Simulation summary

crystal, space group, case, functional, result, experiment
CuAu-ordered InGaP₂, -, -0.5% uniaxial strain along [001], HSE06, computed band gap 1.82 eV, "unstrained Ga0.5In0.5P (alloy, F-43m): band gap = 1.85 eV (direct)"
cubic perovskite BaSiO3, Pm-3m, -, MACE-MPA-0 (machine-learned potential), bulk modulus 180 GPa, -